Simulation summary

With DFT (LDA), we obtain for cubic ruthenium monosilicide (Fm3̄m) (remark: doubtful) a D(E) averaged from about 0.2 eV below to about 0.2 eV above EF of 0.329 states/eV per atom.
Calculations on monoclinic AlFeMnAs (P2₁) (uniaxial [100] strain of +1%) with WC yield a D(E) averaged from about 0.2 eV below to about 0.2 eV above EF of 0.589 states/eV per atom, a near-EF spin polarization of -58.98 % and a maximum spin magnetic moment on a single atom of 2.041 Bohr magnetons.
Calculations on tetragonal Pd₂CeSi₂ (I4/mmm) with DFT (PBEsol) (remark: doubtful) yield a D(E) averaged from about 0.2 eV below to about 0.2 eV above EF of 1.207 states/eV per atom and a near-EF spin polarization of 20.18 %.
Calculations on trigonal SnZrTe₄ (P3̄m1) (+1% biaxial strain in (0001), no Poisson relaxation) with rVV10 yield a D(E) averaged from about 0.2 eV below to about 0.2 eV above EF of 0.394 states/eV per atom.
With DFT (PBE), we obtain for tetragonal Nb₂SiN (P4/mmm) (under +2.25% shear between [110] and [001]) a D(E) averaged from about 0.2 eV below to about 0.2 eV above EF of 0.619 states/eV per atom, a mean magnitude of the group velocity on the Fermi surface of 5.420 10⁵ m/s, a strain-induced change in total energy of 1.449 meV/atom and a shear stress τ of 1.492 GPa.
Calculations on trigonal Nb₂HfCN₂ (P3m1) (+3% biaxial strain in (0001), no Poisson relaxation) with DFT (r2SCAN) yield a D(E) averaged from about 0.2 eV below to about 0.2 eV above EF of 0.402 states/eV per atom.
Calculations on orthorhombic Cu₃AsP₂Cl₂ (Fmm2) (at a pressure of 1.5 GPa) with DFT (PBE) yield a D(E) averaged from about 0.2 eV below to about 0.2 eV above EF of 0.401 states/eV per atom.
With DFT (PBE), we obtain for AuI (Cmcm) a D(E) averaged from about 0.2 eV below to about 0.2 eV above EF of 0.355 states/eV per atom and a mean magnitude of the group velocity on the Fermi surface of 4.535 10⁵ m/s.
Calculations on monoclinic elemental selenium (C2/m) (at a pressure of 3 GPa) with PBEsol+D3(BJ) (remark: doubtful) yield a D(E) averaged from about 0.2 eV below to about 0.2 eV above EF of 0.133 states/eV per atom.
Calculations on a two-dimensional structure of ReSSe with DFT (LDA) yield a D(E) averaged from about 0.2 eV below to about 0.2 eV above EF of 0.535 states/eV per atom.
Calculations on tetragonal BiLaK (I4/mmm) with LAK yield a D(E) averaged from about 0.2 eV below to about 0.2 eV above EF of 0.461 states/eV per atom.
With PW91, we obtain for C15 Zn₂Mg a D(E) averaged from about 0.2 eV below to about 0.2 eV above EF of 0.217 states/eV per atom.